Simulation summary

monoclinic HfO2 (P21/c), Sr on Hf's site, charge -1, spin 1/2, about C1 symmetry, nucleus: Sr with 7 O at 2.28 to 2.48 Å, part of the defect, 2.38 Å from the atom with the most spin by r2SCAN on HSE06 geometries (remark: this charge is never the stable one) => ⁸⁷Sr quadrupole coupling e²Qq/h 78.5 MHz, local spin population from Voronoi analysis 0.017 electrons
monoclinic ZrO2 (P21/c), strontium-chlorine pair (Sr_Zr–Cl_O), charge -2, spin 1/2, on the O site with 3 Zr at a mean 2.09 Å, about C1 symmetry, nucleus: Sr with 6 O at 2.28 to 2.52 Å and 1 Cl at 2.74 Å, part of the defect, 3.64 Å from the atom with the most spin by DD-PBE0 on HSE06 geometries => ⁸⁷Sr quadrupole coupling e²Qq/h 56.4 MHz, local spin population from Voronoi analysis 0.001 electrons
tetragonal SrTiO3 (I4/mcm), manganese substituting for titanium (Mn_Ti), charge 0, spin 3/2, about C1 symmetry, nucleus: Sr with 12 O at 2.67 to 2.88 Å, 3.34 Å from the atom with the most spin, mean of 6 alike by HSE06 (remark: some of the distortion may be the host's own; its structure isn't quite that of the measured centre) => ⁸⁷Sr quadrupole coupling e²Qq/h 2.58 MHz, η_EFG 0.84, local spin population from Voronoi analysis 0.001 electrons, atomic d spin population ρ_d (PAW sphere) 0.001 electrons